{"compound": "AgBaInSn2", "space_group": "I-4m2, tetragonal", "method": "DFT (r2SCAN)", "permittivity at 633 nm (ε1)": 6.1, "permittivity at 633 nm (ε2)": 27}
{"compound": "Y2Ga8Al", "space_group": "P4/mmm", "method": "DFT (r2SCAN)", "permittivity at 633 nm (ε1)": -20, "permittivity at 633 nm (ε2)": 30}